1. diamond cubic Si [Fd-3m], N on Si's site next to a vacancy of Si, charge 0, spin 1/2, about Cs symmetry, nucleus: Si with 3 Si at 2.36 to 2.48 Å, 3.65 Å from the atom with the most spin, mean of 2 alike: HSE06 (remark: the isotropic part lacks core polarization) isotropic part of the ²⁹Si hyperfine tensor -39.8 MHz, ²⁹Si dipolar hyperfine coupling T (A∥ = a_iso + 2T) -2.46 MHz